First-principles data

## LiY2Ir (Fm-3m)
r²SCAN results
DOS at E_F: 0.51 per eV per atom

## Ni2InGa2 (P-3m1)
r²SCAN results
DOS at E_F: 0.30 per eV per atom

## Y3Zr3Rh9Si2 (P-62m)
r²SCAN results
DOS at E_F: 0.28 per eV per atom

## HoMgIn (P-62m)
r²SCAN results
DOS at E_F: 0.13 per eV per atom

## LaMgRu (Cmce)
r²SCAN results
DOS at E_F: 0.67 per eV per atom

## LaNiAs (P63/mmc)
r²SCAN results
DOS at E_F: 0.31 per eV per atom

## Cr2PaSe6 (C2/m)
r2SCAN+rVV10 results
DOS at E_F: 0.33 per eV per atom

## GdPd2Si (Pnma)
r²SCAN results
DOS at E_F: 0.40 per eV per atom

## Sc5Ge2Bi2 (Cmce)
r²SCAN results
DOS at E_F: 0.67 per eV per atom

## MnRu3Al4 (I4/mmm)
r²SCAN results
DOS at E_F: 0.28 per eV per atom

## LiRuSn4 (I4/mcm)
r²SCAN results
DOS at E_F: 0.37 per eV per atom

## BaMg4Ag (Pmma)
r²SCAN results
DOS at E_F: 0.66 per eV per atom

## LiAcSi (P63/mmc)
r²SCAN results
DOS at E_F: 0.085 per eV per atom

## BaGa2Ge2 (P-3m1)
r²SCAN results
DOS at E_F: 0.15 per eV per atom

## ZnSc4N2S (P-6m2)
r²SCAN results
DOS at E_F: 0.50 per eV per atom

## EuAl4 (I4/mmm)
r²SCAN results
DOS at E_F: 0.31 per eV per atom

## Mn3NiRh12 (P4/mmm)
r²SCAN results
DOS at E_F: 1.10 per eV per atom

## YNi4 (C2/m)
r²SCAN results
DOS at E_F: 0.79 per eV per atom

## Nb2PtS5 (C2/m)
r²SCAN results
DOS at E_F: 0.12 per eV per atom

## LaScSn (P4/nmm)
r²SCAN results
DOS at E_F: 0.61 per eV per atom

## Y8PtTe4S3 (R-3m)
r2SCAN+rVV10 results
DOS at E_F: 0.39 per eV per atom

## CeIrI (P-3m1)
r2SCAN+rVV10 results
DOS at E_F: 0.38 per eV per atom

## ScMgAl (P63/mmc)
r²SCAN results
DOS at E_F: 0.28 per eV per atom

## YInPo2 (R-3m)
r2SCAN+rVV10 results
DOS at E_F: 0.016 per eV per atom

## LaMgSi3 (Cmcm)
r²SCAN results
DOS at E_F: 0.45 per eV per atom

## Zr8Co2Pd (C2/m)
r²SCAN results
DOS at E_F: 0.82 per eV per atom

## Ag3Po2Cl2 (C2/m)
r2SCAN+rVV10 results
DOS at E_F: 0.44 per eV per atom

## Co2Ni4Rh3 (P-1)
r²SCAN results
DOS at E_F: 0.90 per eV per atom

## GdCoC2 (Amm2)
r²SCAN results
DOS at E_F: 0.32 per eV per atom

## SrNi4As2 (Cmmm)
r²SCAN results
DOS at E_F: 0.90 per eV per atom

## Sr9In3O2 (P-3m1)
r²SCAN results
DOS at E_F: 0.63 per eV per atom

## Y2Zn3In (Fmmm)
r²SCAN results
DOS at E_F: 0.54 per eV per atom